Computed values

HSE (32% exact exchange) gives O in Al12Ga36N48 at +1.5% strain an energy above the composition-weighted average of the unstrained binaries of 5 meV per cation.
HSE (32% exact exchange) predicts that the C center in Al34Ga12In2N48 at +2% lattice strain has an energy above the composition-weighted average of the unstrained binaries of 38 meV per cation.
HSE (32% exact exchange) gives Al37Ga11N48:Ge an energy above the composition-weighted average of the unstrained binaries of 7 meV per cation.
HSE (32% exact exchange) predicts that Al34Ga14N48:Sn has an energy above the composition-weighted average of the unstrained binaries of 9 meV per cation.
HSE (32% exact exchange) predicts that C in Al32Ga14B2N48 at −2% strain has an energy above the composition-weighted average of the unstrained binaries of 125 meV per cation.
HSE (32% exact exchange) predicts that Al24Ga24N48:C has an energy above the composition-weighted average of the unstrained binaries of 11 meV per cation.
HSE (32% exact exchange) predicts that C in Al16Ga30B2N48 at −1.5% strain has an energy above the composition-weighted average of the unstrained binaries of 104 meV per cation.
HSE (32% exact exchange) predicts that Al18Ga30N48:Sn has an energy above the composition-weighted average of the unstrained binaries of 9 meV per cation.